With PET-OMat-S (machine-learned potential), we obtain for Hg<sub>2</sub>GeSiP<sub>4</sub> (space group I-4, #82) a lowest optical phonon at the zone centre (negative if imaginary) of 42.27 cm⁻¹. With SevenNet-l3i5 (machine-learned potential), we obtain for EuAuTeF (space group P4/nmm, #129) a lowest optical phonon at the zone centre (negative if imaginary) of -36.77 cm⁻¹. Calculations on Cr<sub>2</sub>BiTe<sub>6</sub> (space group P-31m, #162) with SevenNet-l3i5 (machine-learned potential) (remark: doubtful: it relaxed to a cell whose proportions differ from the given one's by over 8%) yield a lowest optical phonon at the zone centre (negative if imaginary) of 18.44 cm⁻¹. Calculations on MgGaF<sub>5</sub> (space group P-1, #2) with PET-MAD-S 1.6 (machine-learned potential) yield a lowest optical phonon at the zone centre (negative if imaginary) of -145.9 cm⁻¹.